Computed values

C$_{3}$Ru$_{2}$Ti$_{5}$ (R$\bar{3}$m), neutral interstitial B atom, 40-atom simulation cell
functional: SCAN+rVV10
near-Fermi-level density of states (DOS, window half-width ≈ 0.4 eV): 0.499 states/eV per atom

BaMgZr2O6 (I-42m)
functional: HSE06 hybrid DFT
density: 5.524 g/cm³
mean nearest-neighbour distance: 2.171 Å
lattice parameter a: 5.665 Å
lattice parameter c: 8.245 Å
mean bond length at the Ba site for 12-fold coordination: 2.909 Å
mean bond length at the Mg site for 12-fold coordination: 2.857 Å

sulphotsumoite (Bi$_{3}$STe$_{2}$), Au replacing Bi (next to 3 S), sublattice concentration 1/18
functional: OFR2
remark: doubtful: it includes the strain energy of another functional's geometry
substitution energy E$_{sub}$: 1.54 eV

Ca$_{2}$GaPd$_{2}$ (010) surface (C2/c), thickness t = 5.6 Å
functional: r2SCAN meta-GGA
γ$_{surf}$: 1.05 J/m²

MoN (P6$_{3}$/mmc), Na replacing Mo (site 1 of 2), 2.78% Na substitution
functional: r2SCAN meta-GGA
near-Fermi-level density of states (DOS, window half-width ≈ 0.4 eV): 0.379 states/eV per atom

Al$_{3}$Fe$_{2}$Mn (P4/mmm)
functional: DFT (PBEsol)
remark: without LO-TO splitting
ω$_{max}$(Γ): 354 cm^-1

pseudobrookite-type Al$_{2}$O$_{5}$Ti, Cr replacing Al, 8.33% Cr substitution
functional: DFT (PBEsol)
net spin magnetization integrated over the cell: 3 μ_B
maximum local spin moment: 2.342 μ_B

Ga6P3AsSb2 (P3m1), neutral Ga vacancy (site 1 of 6), 36-atom cell, from the pure elements
functional: PET-OMat-S (machine-learned potential)
formation enthalpy: 2.10 eV

HfN$_{6}$Sc$_{5}$ (010) surface (C2/m), thickness t = 14.2 Å
functional: PET-OMat-S (machine-learned potential)
γ$_{surf}$: 2.45 J/m²

ordered Ga$_{0.5}$Al$_{0.5}$BP$_{2}$ (010) surface (Cm), thickness t = 8.7 Å
functional: vdW-DF-cx
remark: doubtful: it includes the strain energy of another functional's geometry
γ$_{surf}$: 1.13 J/m²

ordered Cs$_{0.5}$Rb$_{0.5}$CdP (P$\bar{3}$m1), neutral Cs on the Rb site, 24-atom simulation cell
functional: RS-DDH
theoretical largest spacing between adjacent energy levels near the Fermi level: 0.984 eV
theoretical energy gap between occupied and unoccupied states: 0.984 eV

Ga$_{5}$InS$_{6}$ (P3m1), Al replacing In, sublattice concentration 1/4
functional: DD-RSH-CAM
theoretical largest spacing between adjacent energy levels near the Fermi level: 2.471 eV
theoretical energy gap between occupied and unoccupied states: 2.471 eV

AsHf$_{2}$Ni$_{9}$ (P4/mmm), Mo replacing Hf, sublattice concentration 1/8
functional: r2SCAN meta-GGA
near-Fermi-level density of states (DOS, window half-width ≈ 0.4 eV): 0.529 states/eV per atom

B-Ta2O5 (C2/c), Mo substituting for Ta, 25% Mo
functional: DFT (PBEsol)
net spin magnetization integrated over the cell: 1 μ_B
maximum local spin moment: 0.685 μ_B

Hg$_{2}$Mo$_{2}$O$_{7}$ (P2/c), Zn replacing Hg, sublattice concentration 1/8
functional: r2SCAN meta-GGA
theoretical largest spacing between adjacent energy levels near the Fermi level: 2.320 eV
theoretical energy gap between occupied and unoccupied states: 2.320 eV

Al$_{4}$CoGe$_{2}$Y$_{2}$ (001) surface (I4/mmm), thickness t = 9.7 Å
functional: vdW-DF-C09
E$_{vac}$ − E$_{F}$: 2.38 eV

Hf4SnC2As (P-6m2), neutral Sn interstitial, 32-atom cell, from the pure elements
functional: SevenNet-0 (machine-learned potential)
formation enthalpy: 3.86 eV

ordered Ga$_{0.875}$Al$_{0.125}$P (Cm)
functional: PBEsol+D3(BJ)
theoretical largest spacing between adjacent energy levels near the Fermi level: 0.627 eV
theoretical energy gap between occupied and unoccupied states: 0.627 eV

CsCu$_{3}$K$_{2}$Sb$_{2}$ (R$\bar{3}$m), neutral vacancy on the Cs sublattice, 32-atom simulation cell
functional: optB88-vdW
theoretical largest spacing between adjacent energy levels near the Fermi level: 0.703 eV
theoretical energy gap between occupied and unoccupied states: 0.000 eV

Rb7KH2Cl2Br4 (Cm)
functional: DFT (PBEsol)
theoretical band gap: 3.51 eV

Zn3InAlSe6 (R3), Cl substituting for Se (next to 1 In and 3 Zn), 1 in 18
functional: r²SCAN+D3(BJ)
net spin magnetization integrated over the cell: 1 μ_B
maximum local spin moment: 0.253 μ_B

tetragonal PdS, Sb replacing Pd (site 2 of 3), sublattice concentration 1/16
functional: r²SCAN+rVV10
theoretical energy gap between occupied and unoccupied states: 0.000 eV

HgMnTe$_{2}$ (R$\bar{3}$m), Ga replacing Hg, sublattice concentration 1/7
functional: r2SCAN meta-GGA
remark: doubtful: it relaxed to a cell whose proportions differ from the given one's by over 8%
near-Fermi-level density of states (DOS, window half-width ≈ 0.4 eV): 0.443 states/eV per atom
DOS spin polarization near E$_{F}$: 30.54 %
net spin magnetization integrated over the cell: 27.55 μ_B
maximum local spin moment: 4.199 μ_B

Cu$_{3}$La$_{2}$Ni$_{4}$Pd$_{3}$ (Cmmm)
functional: vdW-DF-C09
remark: doubtful: it includes the strain energy of another functional's geometry
energy relative to the composition-weighted average of LaPd$_{3}$Ni$_{2}$ and LaCu$_{3}$Ni$_{2}$ in their P6/mmm forms: -17.00 meV atom⁻¹

ThOPo (P4/nmm), As substituting for Po, 1 in 8
functional: HLE16
theoretical energy gap between occupied and unoccupied states: 0.000 eV

Bi2Sb2Se3Te3, neutral Bi-on-Te antisite (3-fold site) in a sheet, 20-atom cell
functional: r2SCAN meta-GGA
remark: doubtful
valence band maximum below the vacuum level: 5.04 eV

AgAuAl2O4 (P-6m2)
functional: HSE06 hybrid DFT
volume per atom: 11.1 Å³ per atom

Ge$_{2}$MoSi$_{4}$Ta$_{2}$ (001) surface (C2), thickness t = 6.6 Å
functional: r2SCAN meta-GGA
γ$_{surf}$: 2.07 J/m²

Mn$_{4}$NbW (P$\bar{3}$m1)
functional: PBEsol+DMFT
largest paramagnetic-state d-shell local moment at long times: 0.588 μ_B
max. instantaneous d moment: 2.094 μ_B
quasiparticle mass enhancement factor m*/m$_{b}$: 1.440

FeO$_{6}$Ta$_{2}$ (010) surface (C2/m), thickness t = 7.5 Å
functional: MACE-MPA-0 (machine-learned potential)
γ$_{surf}$: 0.80 J/m²

Au$_{3}$Nb$_{13}$ (Amm2), neutral Au on the Nb site (site 2 of 7), Nb-rich limit, 32-atom supercell
functional: MS1
remark: doubtful: it includes the strain energy of another functional's geometry
formation enthalpy: 0.40 eV

sphalerite (SZn), Nb replacing Zn, sublattice concentration 1/16
functional: PET-OMat-S (machine-learned potential)
substitution energy E$_{sub}$: 2.26 eV